Simulation summary

BaSn2PAs in #99 by BLYP (remark: doubtful: it includes the strain energy of another functional's geometry) => heat of formation -0.2 eV/atom
KCuAs in #194 by SevenNet-l3i5 (machine-learned potential) => minimum optical phonon frequency ω_min at the Γ point (imaginary modes negative) 38.44 cm-1
Sn4S5Se3 in #160 by PBEsol (remark: doubtful) => hole conductivity effective mass (directional harmonic mean) 1.885 m₀
Co3NiC2 in #6, (001) biaxial strain, ε = +1.2% by PBEsol => electronic density of states near the Fermi level (within about 0.2 eV) 0.623 states/eV per atom, strain energy 2.590 meV/atom, average in-plane stress (tensile positive) 3.837 GPa
InScZnO4 in #160, ε_[11-20] = -2%, uniaxial by LDA => mean transverse strain ε_trans 0.752 %
SnGeSi10 in #8, applied [001]–[010] shear of +1.5% by PBE => ⟨dNN⟩ 2.381 Å, shortest Sn–X distance (X in the first shell) 2.524 Å, longest Sn–X distance (X = first-shell neighbor) 2.580 Å
CdHgS2 in #31 by Stillinger-Weber (force field) => minimum optical phonon frequency ω_min at the Γ point (imaginary modes negative) 64.69 cm-1
CdZn3S3Se in #6, (001) biaxial strain, ε = +0.5% by HSE06@PBE => calculated band gap 2.7 eV